Simulation summary

Q: What does r2SCAN+rVV10 give for a neutral N atom on P's site in clean GaP(110) (1.25 nm² cell)?
A: The QTAIM charge of the N atom in the top atomic layer is -1.54 e, the Bader charge of the N atom in the second atomic layer is -1.54 e, the q_Bader(N), third atomic layer is -1.52 e, the QTAIM charge of the N atom in the fourth atomic layer is -1.52 e and the q(N) from Bader partitioning, layer 6 is -1.52 e.

Task: estimate the PBEsol ΔSCF on r2SCAN+rVV10 geometries result for an N atom (in C4H13N2Si; bonded to 2 C and Si; accepting an H bond from O) of the adsorbed product of the step O-H* + SiH(NMe2)3 → O-SiH(NMe2)2* + HNMe2 on hydroxylated hexagonal (wurtzite) ZnO(10-10) with terminal OH at 3.0, bridging OH at 3.0 and H2O at 3.0 per nm² (adsorbed at a surface density of 0.75 × 10¹⁴ per cm²) (remark: its lab check passed, but had no case like this; the product may have lower forms).
Answer: N 1s binding energy (referenced to the vacuum level of the adsorbate-free surface, calibrated to one measured line) 403.68 eV

Task: estimate the r2SCAN on HSE06 geometries result for interstitial Au in wurtzite gallium(III) nitride (charge +2, spin 1/2, about Cs symmetry, nucleus: Ga with 4 N at 1.95 to 1.98 Å, 2.75 Å from the atom with the most spin) (remark: the isotropic part lacks core polarization; in a test radical the isotropic part was over 25% off the all-electron value).
Answer: isotropic hyperfine parameter a(⁶⁹Ga) -15.2 MHz and b(⁶⁹Ga) (axial hf term, A∥ = a + 2b) 0.47 MHz

Q: What does HSE06 on r2SCAN geometries give for an In atom (bonded to 6 O; 2.63 Å from the defect) at an O vacancy with one H 3.5 Å away (charge -1; as H on metal; the missing O was bonded to 1 In and 2 Ga; the metals nearest to the vacant site are In at 1.5 Å, Ga at 1.7 Å, In at 2.6 Å, Ga at 2.9 Å and Ga at 3.2 Å) in In-Ga-Zn oxide (amorphous, 1:2:1 metal atomic ratio) (remark: such values missed their lab check, which had only other elements; a learned potential made the glass; metals trap two of the electrons, and in HSE06 such forms are almost never as stable as charge +1; the sign means little, as η is near 1)?
A: The ¹¹⁵In NQCC (C_Q) is 257 MHz.

Task: estimate the HSE06 on r2SCAN+rVV10 geometries result for rocksalt-structured AlN with 8.33% of its cation sites taken by Be and 8.33% by Hf (no applied stress, one SQS realization with cell contents Al40Be4Hf4N48) (remark: the same calculation in r2SCAN+rVV10 missed its lab check).
Answer: energy relative to the wurtzite-type (B4) structure 256.0 meV per formula unit

Q: What does RPBE ΔSCF on r2SCAN+rVV10 geometries give for a Ru atom (bonded to 4 O) of intact adsorbed RuO4 on bare Pd(111) (coverage 0.95 per nm²) (remark: its lab check passed, but had no case like this; its calibration, in a metal, may not carry over; less sure for a transition metal in a compound)?
A: The Ru 3d5/2 core-level binding energy relative to EF (calibrated against one experimental peak) is 282.80 eV.

Q: What does r2SCAN+rVV10 give for a neutral Sn atom on In's site in bare InSb(110) (surface cell area 1.80 nm²)?
A: The QTAIM charge of the Sn atom in the top atomic layer is 0.29 e, the Bader charge of the Sn atom in the second atomic layer is 0.37 e, the q_Bader(Sn), third atomic layer is 0.39 e, the QTAIM charge of the Sn atom in the fourth atomic layer is 0.40 e and the q(Sn) from Bader partitioning, layer 6 is 0.40 e.

Q: What does LAK on r2SCAN geometries give for a Zn atom (bonded to 4 O at 1.85 to 2.07 Å) in In-Ga-Zn oxide (amorphous, 1:4:1 metal atomic ratio) (pristine, quenched model 7) (remark: such values missed their lab check; a learned potential made the glass)?
A: The C_Q(⁶⁷Zn) is 40.7 MHz.